Calculated properties

[RPBE on r2SCAN geometries] CHf in Fm-3m, Ru impurity, chemical-potential range limited by precipitation of the pure elements or by vacancies forming spontaneously, without other compounds as competing phases (remark: the same calculation in r2SCAN missed its lab check): equilibrium activation energy of diffusion by C vacancies, from its most stable site (Hf-rich) = 4.22 eV, equilibrium activation energy of diffusion by C vacancies, from its most stable site (C-rich) = 7.58 eV